First-principles data

| Crystal | System | Theory | Remark | Result |
|---|---|---|---|---|
| bare AlN(10-10) | Cl atom (in Cl4Ta; bonded to Ta) of reacted TaCl5 (split into Cl4Ta (on Al and N) and Cl (on Al)), coverage 1.08 per nm² | HSE06 ΔSCF on r²SCAN+rVV10 geometries | its lab check passed, but had no case like this; other products may be lower | core-level Cl 2p3/2 binding energy (from the vacuum level of the adsorbate-free surface, calibrated to one measured line) 203.42 eV |
| clean monoclinic HfO2(001) surface | Cl atom (bonded to Al) of intact adsorbed AlCl3, coverage 0.95 × 10¹⁴ cm⁻² | HSE06 ΔSCF on r²SCAN+rVV10 geometries | its lab check passed, but had no case like this; the surface is metastable, as it has a lower form; at best metastable, as a reacted form is lower | core-level Cl 2p3/2 binding energy (from the vacuum level of the adsorbate-free surface, calibrated to one measured line) 203.52 eV |
| fluorinated wurtzite ZnO(10-10), with 11.9 F per nm² | Cl atom (in Cl2HSi; bonded to Si; Cl-Si 2.07 Å) of reacted SiHCl3 (split into Cl2HSi (on O) and Cl (on Zn)), coverage 0.75 per nm² | HSE06 ΔSCF on r²SCAN+rVV10 geometries | its lab check passed, but had no case like this; the surface is metastable, as it has a lower form; other products may be lower | core-level Cl 2p3/2 binding energy (from the vacuum level of the adsorbate-free surface, calibrated to one measured line) 207.11 eV |
| CoSi2(111) without adsorbates, its outer trilayer consisting of one Co plane between two Si planes | Cl atom (bonded to P; one of 3 alike) of intact adsorbed PCl3, coverage 0.91 × 10¹⁴ cm⁻² | PBEsol ΔSCF on r²SCAN+rVV10 geometries | its lab check passed, but had no case like this; at best metastable, as a reacted form is lower | core-level Cl 2p3/2 binding energy (from the Fermi level, calibrated to one measured line) 199.03 eV |